SnO2 (P42/mnm) with Br on 1.04% of the O sites (5.7×10²⁰ cm⁻³), periodic array of neutral dopants, at the undoped r2SCAN lattice, site symmetry mm2, no spin-orbit coupling | r²SCAN (remark: the same calculation in HSE06 missed its lab check; another form is close in energy, and other methods may prefer it) | rigid-band optical mass m*_opt along c of the undoped crystal at matched electron density: 0.303 m_e | rigid-band optical mass m*_opt perpendicular to c of the undoped crystal at matched electron density: 0.369 m_e
Zn₂SnO₄ (P₄₁₂₂) doped to 1.5×10²¹ cm⁻³ with F on the O sublattice (3.12% of sites), q = 0 dopants repeated periodically, site bonded to 3 Zn and 1 Sn, r2SCAN lattice constants of the undoped host, site point group 1, spin-orbit omitted | TASK on r2SCAN geometries (remark: the same calculation in HSE06 missed its lab check; another form is close in energy, and other methods may prefer it) | rigid-band optical mass m*_opt along c of the undoped crystal at matched electron density: 0.482 m_e | rigid-band optical mass m*_opt perpendicular to c of the undoped crystal at matched electron density: 0.489 m_e
GaAlAs2 (P-4m2) with Mg on 6.25% of the Al sites (6.8×10²⁰ cm⁻³), ordered alloy, periodic array of neutral dopants, at the undoped r2SCAN lattice, no spin-orbit coupling | HSE06 on r2SCAN geometries (remark: this method missed its lab check) | m*_opt along c (rigid-band model of the undoped host at the same hole density): 0.467 m_e | optical effective mass perpendicular to the c axis of the undoped host in the rigid-band approximation at the same hole concentration: 0.471 m_e
GaN (P63mc) with Hf on 2.78% of the Ga sites (1.2×10²¹ cm⁻³), periodic array of neutral dopants, at the undoped r2SCAN lattice, no spin-orbit coupling | LAK on r2SCAN geometries (remark: the same calculation in HSE06 missed its lab check) | rigid-band optical mass m*_opt along c of the undoped crystal at matched electron density: 0.427 m_e | rigid-band optical mass m*_opt perpendicular to c of the undoped crystal at matched electron density: 0.478 m_e
InAlP2 (P-4m2) with Be on 12.5% of the Al sites (1.4×10²¹ cm⁻³), ordered alloy, periodic array of neutral dopants, at the undoped r2SCAN lattice, no spin-orbit coupling | LAK on r2SCAN geometries (remark: the same calculation in HSE06 missed its lab check) | m*_opt along c (rigid-band model of the undoped host at the same hole density): 0.758 m_e | optical effective mass perpendicular to the c axis of the undoped host in the rigid-band approximation at the same hole concentration: 0.720 m_e
Zn₂SnO₄ (P₄₁₂₂) with Ga at 3.12% of the Zn positions and a dopant density of 7.7×10^20 cm^-3, periodic neutral impurity centers of point group 2, first coordination shell of 6 O, pristine r2SCAN lattice vectors, non-SOC calculation | r²SCAN (remark: the same calculation in HSE06 missed its lab check; another form is close in energy, and other methods may prefer it) | rigid-band optical mass m*_opt along c of the undoped crystal at matched electron density: 0.403 m_e | rigid-band optical mass m*_opt perpendicular to c of the undoped crystal at matched electron density: 0.397 m_e
Si3Ge (P-4m2) with Tl on 4.17% of the Si sites (1.5×10²¹ cm⁻³), ordered alloy, periodic array of neutral dopants, site beside 2 Si and 2 Ge, at the undoped r2SCAN lattice, site symmetry mm2, no spin-orbit coupling | r²SCAN (remark: the same calculation in HSE06 missed its lab check; another form is close in energy, and other methods may prefer it) | m*_opt along c (rigid-band model of the undoped host at the same hole density): 0.374 m_e | optical effective mass perpendicular to the c axis of the undoped host in the rigid-band approximation at the same hole concentration: 0.373 m_e
rutile GeO2 (P42/mnm) with H on 2.08% of the O sites (1.5×10²¹ cm⁻³), periodic array of neutral dopants, at the undoped r2SCAN lattice, no spin-orbit coupling | LAK on r2SCAN geometries (remark: the same calculation in HSE06 missed its lab check) | rigid-band optical mass m*_opt along c of the undoped crystal at matched electron density: 0.429 m_e | rigid-band optical mass m*_opt perpendicular to c of the undoped crystal at matched electron density: 0.527 m_e
Cl-doped 2H-WSe₂ (P63/mmc) with 2.08% of Se sites substituted (6.7×10²⁰ cm⁻³), layered bulk, periodic dopants (q = 0), undoped r2SCAN+rVV10 cell, w/o SOC | r2SCAN on r2SCAN+rVV10 geometries (remark: the same calculation in HSE06 missed its lab check) | rigid-band optical mass m*_opt along c of the undoped crystal at matched electron density: 0.534 m_e | rigid-band optical mass m*_opt perpendicular to c of the undoped crystal at matched electron density: 0.593 m_e
InAlP2 (P-4m2) with Mg on 12.5% of the In sites (1.4×10²¹ cm⁻³), ordered alloy, periodic array of neutral dopants, at the undoped r2SCAN lattice, no spin-orbit coupling | TASK on r2SCAN geometries (remark: the same calculation in HSE06 missed its lab check) | m*_opt along c (rigid-band model of the undoped host at the same hole density): 0.706 m_e | optical effective mass perpendicular to the c axis of the undoped host in the rigid-band approximation at the same hole concentration: 0.662 m_e